Crystal  System  Functional  Remark  Result
Mg_Hf in the TiN(001)/m-HfO2(010)/TiN(001) stack with 3.7 excess O per nm²  3.2 Å from the electrode's outer plane at interface 1, in the monoclinic HfO2, at a site bonded to 6 O, 9.4×10¹³ per cm²  HSE06  one site in one model; a hybrid's energy for a metal is a doubtful reference; not checked against measurements  formation energy at the electrode's Fermi level (against hcp Mg and hcp Hf) 1.78 eV
interstitial H in a heterostructure of amorphous Al2O3 between TiN(001) electrodes  3.6 Å inside the electrode from interface 2, 8.6×10¹³ per cm²  LAK  one site in one model; not checked against measurements  E_f(E_F,electrode) relative to molecular H2 2.53 eV
W on Zr's site in a stack of orthorhombic Hf0.5Zr0.5O2 between W(001) electrodes with 6.0 more O per nm²  2.6 Å from the electrode's outer plane at interface 1, at a site bonded to 7 O, 7.5×10¹³ per cm²  HSE06  one site in one model; a hybrid's energy for a metal is a doubtful reference; not checked against measurements  formation energy at the electrode's Fermi level (against bcc W and hcp Zr) 5.66 eV
V_O defect in the Mo(110)–m-HfO2(010)–Mo(110) sandwich  1.6 Å from the electrode's outer plane at interface 1, at a site bonded to 2 Hf + 2 Mo, 9.4×10¹³ per cm²  r2SCAN  one site in one model; not checked against measurements  E_f(E_F,electrode) relative to molecular O2 4.78 eV; oxygen scavenging energy of this site, with the O ending as an interstitial in the electrode interior (negative = favorable) 4.00 eV; E(O moved to nearer interface) − E(O at this site) 0.09 eV
C-for-O substitution in the Mo(110)/a-Al2O3/Mo(110) stack (excess O: 6.2 nm⁻²)  8.9 Å from the electrode's outer plane at interface 1, in the amorphous Al2O3, at a site bonded to 3 Al, 8.9×10¹³ per cm²  r2SCAN  one site in one model; a lone defect's would differ; not checked against measurements  defect formation energy (DFE) at the electrode's E_F, w.r.t. C(graphite) and molecular O2 7.98 eV
oxygen vacancy in a TiN(001)/m-ZrO2(010)/TiN(001) electrode stack  6.5 Å from the electrode's outer plane at interface 2, in the monoclinic ZrO2, at a site bonded to 3 Zr, 9.2×10¹³ per cm²  HSE06  one site in one model; not checked against measurements  E_f(E_F,electrode) relative to molecular O2 6.18 eV; scavenging energy to move this site's O into the electrode (negative if favourable) (on an inner site of the electrode's N in its middle plane, which is pushed towards the interface or into it) 7.77 eV; O scavenging energy with this site's O substituting at an already empty N site in the electrode (negative = energy gain) 2.20 eV; E(O moved to nearer interface) − E(O at this site) 0.85 eV
C on O's site in a stack of amorphous Ta2O5 between TiN(001) electrodes with 5.2 more O per nm²  in the electrode's outer plane at interface 1, at a site bonded to 1 Ta + 1 Ti, 8.6×10¹³ per cm²  r2SCAN  one site in one model; the defect moves or rebonds away from this site; includes a wider rearrangement of the stack; not checked against measurements  defect formation energy (DFE) at the electrode's E_F, w.r.t. C(graphite) and molecular O2 5.94 eV
Al on N's site in a stack of orthorhombic Hf0.5Zr0.5O2 between TiN(111) electrodes with 5.6 more O per nm²  in the electrode's outer plane at interface 1, at a site bonded to 6 Ti, 6.3×10¹³ per cm²  HSE06  one site in one model; the defect moves or rebonds away from this site; run without spin; a hybrid's energy for a metal is a doubtful reference; not checked against measurements  formation energy at the electrode's Fermi level (against fcc Al and N2 molecules) 6.71 eV
an O vacancy in a stack of amorphous HfO2 between W(110) electrodes with 6.2 more O per nm²  1.5 Å from the electrode's outer plane at interface 1, at a site bonded to 1 Hf + 2 W, 8.8×10¹³ per cm²  PBEsol  one site in one model; not checked against measurements  E_f(E_F,electrode) relative to molecular O2 4.16 eV; oxygen scavenging energy of this site, with the O ending as an interstitial in the electrode interior (negative = favorable) 4.02 eV; E(O moved to nearer interface) − E(O at this site) 0.17 eV
C on O's site in a stack of monoclinic HfO2(001) between TaN(001) electrodes  2.2 Å from the electrode's outer plane at interface 1, at a site bonded to 2 Hf + 1 Ta, 7.5×10¹³ per cm²  PBEsol  one site in one model; not checked against measurements  defect formation energy (DFE) at the electrode's E_F, w.r.t. C(graphite) and molecular O2 5.25 eV
a Ti vacancy in a stack of monoclinic HfO2(001) between Ti3AlC(001) electrodes  4.1 Å inside the electrode from interface 1, at a site bonded to 4 Al + 2 C, 7.5×10¹³ per cm²  PBEsol  one site in one model; not checked against measurements  formation energy at the electrode's Fermi level (against hcp Ti) 3.57 eV
H on O's site in a stack of amorphous SiO2 between Mo(110) electrodes with 1.8 more O per nm²  1.1 Å from the electrode's outer plane at interface 1, at a site bonded to 2 Mo + 1 Si, 8.9×10¹³ per cm²  PBEsol  one site in one model; the defect moves or rebonds away from this site; includes a wider rearrangement of the stack; not checked against measurements  formation energy at the Fermi energy of the electrode, using H2 and O2 molecules as chemical potential references 3.39 eV